Calculated properties

We ran SOGGA11 on a Ga substitutional on Al (site 8 of 15) in Co4Al13 (space group Pnnm, orthorhombic) (1 in 78) and found that its density of states within about 0.4 eV of the Fermi energy is 0.310 states/eV per atom.

We ran DFT-PBEsol on a (10-10)-oriented surface of BaLa2Se3 (space group P-3m1, trigonal) (3.8 Å film) and found that its density of states within about 0.2 eV of the Fermi energy is 0.839 states/eV per atom.

When Cu2HgSiS4 (space group Pmn21, orthorhombic) is calculated with WC, the calculated maximum gap around the Fermi energy is 0.473 eV and the calculated HOMO-LUMO energy gap ΔEHL is 0.473 eV.

When the (100) surface of FeCo8 (space group I4/mmm) (11.1 Å film) is calculated with DFT-HSE06 (remark: doubtful: the run may have ended in a false, metastable or unconverged electronic or spin state), the E_vac − EF is 4.50 eV.

We ran r²SCAN+SOC on neutral antisite Ir on the Ru sublattice in VRuIr6 (space group P4/mmm, tetragonal) (32-atom cell, from the pure elements) (remark: doubtful: it includes the strain energy of another functional's geometry) and found that its formation energy E_f is 0.13 eV.

We ran DFT-HSE06 on a neutral O vacancy in AgCu3V4O12 (space group Im-3) (40-atom cell) and found that its total spin magnetic moment of the cell is 2 Bohr magnetons and its highest spin magnetic moment among all atomic sites is 0.856 Bohr magnetons.

When a (010)-oriented surface of Ca2YAu2AgIn3 (space group Amm2, orthorhombic) (20.3 Å film) is calculated with AM05 (remark: doubtful: it includes the strain energy of another functional's geometry), the specific surface energy is 1.07 J m-2.

We ran optPBE-vdW on a neutral Fe vacancy defect (site 1 of 3) in Sr4RuFe3O12 (space group P4/mmm, tetragonal) (40-atom cell) and found that its highest spin magnetic moment among all atomic sites is 2.652 Bohr magnetons.

We ran DFT-r2SCAN on a (111)-oriented surface of Sc2CrH6 (space group Fm-3m, cubic) (3.7 Å film) and found that its IP is 3.11 eV.

When a neutral Pd vacancy (site 1 of 2) in Pd6CuGa (space group P4/mmm) (32-atom cell, from the pure elements) is calculated with DFT-r2SCAN, the formation energy E_f is 1.09 eV.

We ran DFT-HSE06 on neutral antisite Mo on the Ti sublattice (next to 4 Mo, 6 Si and 2 Ti) in Ti2TaMoSi4 (space group Pmm2, orthorhombic) (32-atom cell, from the pure elements) (remark: doubtful: it includes the strain energy of another functional's geometry) and found that its formation energy E_f is 1.08 eV.

We ran B1WC on SnPb2Mg2Se2Te3 (space group Imm2) and found that its calculated band gap is 1.23 eV.

When a Ga substitutional on W in SrWO4 (space group C2/c, monoclinic) (1 in 4) is calculated with TASK, the total spin magnetic moment of the cell is 3 Bohr magnetons and the highest spin magnetic moment among all atomic sites is 0.696 Bohr magnetons.

When a (010)-oriented surface of ScO2 (space group C2/m, monoclinic) (6.7 Å film) is calculated with DFT-HSE06, the EA is 1.35 eV.

We ran DFT-PBEsol on a Cd substitutional on Cu in MgCu2SnTe4 (space group P-42m, tetragonal) (25% Cd) and found that its density of states within about 0.4 eV of the Fermi energy is 0.200 states/eV per atom.

When a (010)-oriented surface of Mg3PdAu (space group Cmcm, orthorhombic) (7.9 Å film) is calculated with DFT-r2SCAN (remark: doubtful), the density of states within about 0.2 eV of the Fermi energy is 0.269 states/eV per atom.

We ran SOGGA on SrPdAg4 (space group P-6m2) and found that its density of states within about 0.4 eV of the Fermi energy is 0.303 states/eV per atom.

When neutral antisite Y on the Bi sublattice in YGeBi (space group Cmcm, orthorhombic) (30-atom cell, from the pure elements) is calculated with DFT-r2SCAN (remark: doubtful), the formation energy E_f is -0.17 eV.

We ran DFT-HSE06 on a P substitutional on S in ScInS2 (space group P63/mmc, hexagonal) (1 in 16) (remark: doubtful: it includes the strain energy of another functional's geometry) and found that its substitution energy is 2.32 eV.

When an Al substitutional on Ga (next to 8 Ta) in Ta6Ga5 (space group P63/mmc, hexagonal) (1 in 20) is calculated with DFT-r2SCAN, the substitution energy is 0.13 eV.

When a Cs substitutional on K in KAg2AlF6 (space group R-3, rhombohedral) (1 in 4) is calculated with BEEF-vdW (remark: doubtful: it includes the strain energy of another functional's geometry), the substitution energy is 0.39 eV.

We ran HSE03 on a (11-20)-oriented surface of Sr2PdAl (space group R3m, rhombohedral) (17.4 Å film) and found that its calculated band gap is 0.00 eV.

When β-Zn3As2O6 is calculated with DFT (LDA), the CBM effective mass is 0.93 m0.

When a (110)-oriented surface of zincblende AlAs (6.0 Å film) is calculated with SCAN, the EA is 5.02 eV. Measurements on AlAs (F-43m) find an electron affinity of 3.5 eV (approximate value).

When LaAsTe (space group Pnma, orthorhombic) is calculated with vdW-DF3-opt2 (remark: doubtful: the gap is so narrow that the bands may be crossed or inverted), the calculated band gap is 0.07 eV.

When a (101)-oriented surface of BaAl2Ge2 (space group I4/mmm, tetragonal) (16.1 Å film) is calculated with DFT-PBEsol, the specific surface energy is 0.76 J m-2.

When a neutral Nb vacancy defect (site 2 of 3) in Ti4Nb3 (space group P21/m, monoclinic) (28-atom cell) is calculated with DFT-HSE06, the density of states within about 0.4 eV of the Fermi energy is 1.021 states/eV per atom.

When neutral antisite N on the C sublattice in Ti3CrCN3 (space group R3m, rhombohedral) (32-atom cell, from the pure elements) is calculated with BEEF-vdW (remark: doubtful: it includes the strain energy of another functional's geometry), the formation energy E_f is -1.58 eV.

When a neutral Sn vacancy defect (next to 6 Ca and 3 Sr) in SrCaSn (space group P31m, trigonal) (27-atom cell) is calculated with MS2 (remark: doubtful: the moment doesn't fit the electron count, so bands are partly filled on this k-mesh), the total spin magnetic moment of the cell is 1.75 Bohr magnetons and the highest spin magnetic moment among all atomic sites is 0.061 Bohr magnetons.

When Sc5GeSe5 (space group C2/m, monoclinic) is calculated with PET-OMat-S (machine-learned potential), the B0 is 67 GPa.

We ran DFT-r2SCAN on Rh2CuAl3 (space group P2/m, monoclinic) (remark: doubtful: the cells may differ in a second way, such as a distortion that only some of them made, so their differences needn't come from the stated change) and found that its a-axis lattice constant is 4.217 angstrom and its c lattice constant is 6.666 angstrom.

When a (11-20)-oriented surface of Rb3OI (space group P63/mmc, hexagonal) (11.6 Å film) is calculated with r²SCAN+D4, the specific surface energy is 0.17 J m-2.